Compound  Symmetry  Case  Theory  Remark  Result
CH₂CH(ads) → C₂H₂(ads) + H(ads) on CoAl(110) with mixed Al/Co termination  -  -  rev-vdW-DF2  this method missed its lab check  activation energy (Ea) relative to the adsorbed reactant state 0.49 eV
bare W(110)  -  reaction [C5H7O2]* + MoF6 → F* + [C5H7O2]MoF5* at a full inhibitor layer of acetylacetone (enol) (bound by Hacac → C5H7O2* + ½ H2; 2.7 per nm²), 1.48 nm² cell  rev-vdW-DF2//r2SCAN+rVV10  not checked against measurements  reaction energy to the adsorbed products, relative to the separated reactants -0.38 eV
CuAl  C2/m  W on Cu's site, the 2a Cu site, cell with β = 125°  DFT (r2SCAN)  -  relaxation volume in a 240-site supercell 11.4 Å^3; d_min(defect–Al) 2.56 angstrom; QTAIM charge of the W defect atom -2.51 e
polar orthorhombic (Pca21) ZrO2 with Sc on 6.25% of the cation sites and compensating vacancies on 1.56% of the O sites  -  (001) film at +3% biaxial strain, one quasi-random Zr30Sc2O63 cell, uniform polarization reversal with the polar and spacer layers swapping roles  r2SCAN+rVV10  -  mean anion displacement relative to the cations 0.444 angstrom; path-averaged effective charge of an anion -1.83 e